With DFT-LDA, we obtain for a 180°-twisted (antiparallel) PtSe2 bilayer whose stacking slides from AbC AcB to AbC BaC (under 4 GPa of vertical compressive stress, atomic planes lettered upward, capitals mark anions) (remark: not checked against measurements) a shear domain-wall energy per unit length in the FK model of 1.442 eV/nm, a tensile domain wall energy (Frenkel-Kontorova model) of 2.398 eV/nm and a tensile domain wall thickness in the FK model of 2.92 nm. Calculations on an antiparallel bilayer of PtS2 sliding from AbC AcB to AbC BaC stacking (under a vertical pressure of 2 GPa, sites lettered from the bottom, anions in capitals) with r2SCAN+rVV10 (remark: not checked against measurements) yield a shear domain-wall energy per unit length in the FK model of 1.207 eV/nm, a tensile domain wall energy (Frenkel-Kontorova model) of 2.008 eV/nm and a tensile domain wall thickness in the FK model of 4.13 nm. With r2SCAN+rVV10, we obtain for bilayer MoSe2 (0° twist, sliding from AbA BcB to AbA CaC) (anion sites in capitals, lowest plane first, at a biaxial strain of +1%) (remark: not checked against measurements) a shear domain-wall energy per unit length in the FK model of 0.853 eV/nm, a tensile domain wall energy (Frenkel-Kontorova model) of 1.381 eV/nm and a tensile domain wall thickness in the FK model of 6.30 nm. Calculations on a parallel bilayer of WSe2 sliding from AbA BcB to AbA CaC stacking (sites lettered from the bottom, anions in capitals) with rev-vdW-DF2 (remark: not checked against measurements; sensitive to the choice of valence shells) yield a shear domain-wall energy per unit length in the FK model of 0.951 eV/nm, a tensile domain wall energy (Frenkel-Kontorova model) of 1.486 eV/nm and a tensile domain wall thickness in the FK model of 6.37 nm. With optB86b-vdW, we obtain for an antiparallel bilayer of ZrSe2 sliding from AbC AcB to AbC BaC stacking (under a vertical pressure of 1 GPa, sites lettered from the bottom, anions in capitals) (remark: not checked against measurements; sensitive to the choice of valence shells) a shear domain-wall energy per unit length in the FK model of 0.744 eV/nm, a tensile domain wall energy (Frenkel-Kontorova model) of 1.171 eV/nm and a tensile domain wall thickness in the FK model of 5.68 nm. Calculations on bilayer α-In2Se3 (tetrahedral sides facing each other) sliding from AcBbA BcCaB to AcBbA CaAbC stacking (anion sites in capitals, lowest plane first, at a biaxial strain of +2%) with DFT-LDA (remark: not checked against measurements; a layer's own planes slip at some shifts, so it may keep its form only by symmetry) yield a shear domain-wall energy per unit length in the FK model of 0.726 eV/nm, a tensile domain wall energy (Frenkel-Kontorova model) of 1.287 eV/nm and a tensile domain wall thickness in the FK model of 5.51 nm. With DFT-LDA, we obtain for an antiparallel bilayer of SnSe2 sliding from AbC AcB to AbC BaC stacking (sites lettered from the bottom, anions in capitals) (remark: not checked against measurements) a shear domain-wall energy per unit length in the FK model of 0.925 eV/nm, a tensile domain wall energy (Frenkel-Kontorova model) of 1.513 eV/nm and a tensile domain wall thickness in the FK model of 4.39 nm. Calculations on bilayer MoS2 (0° twist, sliding from AbA BcB to AbA CaC) (anion sites in capitals, lowest plane first, at a biaxial strain of -1%) with r2SCAN+rVV10 (remark: not checked against measurements) yield a shear domain-wall energy per unit length in the FK model of 0.934 eV/nm, a tensile domain wall energy (Frenkel-Kontorova model) of 1.521 eV/nm and a tensile domain wall thickness in the FK model of 6.99 nm.